monoclinic RbLiCdO2 (C2/m), +3% biaxial strain in (001), no Poisson relaxation / PBEsol / E_strain: 11.12 meV per atom / average in-plane normal stress (+ tensile, − compressive): 3.476 GPa
kesterite Ag2ZnSiS4, +1.6% [110] uniaxial strain / r²SCAN+D3(BJ)-ATM / E_strain: 0.984 meV per atom / applied uniaxial stress (σ > 0 for tension): 0.958 GPa
rhombohedral GaAlPAs (R3m), -2% [0001] uniaxial strain / PBEsol / E_strain: 3.942 meV per atom / applied uniaxial stress (σ > 0 for tension): -2.822 GPa
hexagonal TiGaB (P-6m2), biaxial ε_∥ = -0.5%, (0001) plane / MACE-MPA-0 (machine-learned potential) / E_strain: 0.986 meV per atom / average in-plane normal stress (+ tensile, − compressive): -2.597 GPa
monoclinic SrCaYAgSe4 (P2/m), biaxial ε_∥ = -0.8%, (001) plane / MACE-MPA-0 (machine-learned potential) / E_strain: 0.914 meV per atom / average in-plane normal stress (+ tensile, − compressive): -0.686 GPa
rutile germanium dioxide (P42/mnm), -2% [001] uniaxial strain / SG4 / E_strain: 5.210 meV per atom / applied uniaxial stress (σ > 0 for tension): -8.882 GPa
CdTe (cadmium telluride), applied [001]–[110] shear of +2.25% / PBEsol / E_strain: 1.071 meV per atom / shearing stress: 0.446 GPa
orthorhombic perovskite lanthanum yttrium oxide, biaxial ε_∥ = +1.2%, (001) plane / PET-OMAD-S (machine-learned potential) / E_strain: 2.646 meV per atom / average in-plane normal stress (+ tensile, − compressive): 2.331 GPa
AgSc2AsSe2 (I-4m2), +3% uniaxial strain along [100] / optB88-vdW / E_strain: 1.776 meV per atom / applied uniaxial stress (σ > 0 for tension): 0.669 GPa
trigonal TiPt2S3Se3 (P3m1), biaxial ε_∥ = -1.5%, (0001) plane / r²SCAN+D3(BJ) / E_strain: 5.197 meV per atom / average in-plane normal stress (+ tensile, − compressive): -2.690 GPa
Pb2SeTe (Pmm2), +0.8% uniaxial strain along [010] / PBEsol / E_strain: 0.733 meV per atom / applied uniaxial stress (σ > 0 for tension): 0.931 GPa
monoclinic Si2SnGe (Cc), -1% [001] uniaxial strain / GFN1-xTB (tight binding) / E_strain: 0.716 meV per atom / applied uniaxial stress (σ > 0 for tension): -0.940 GPa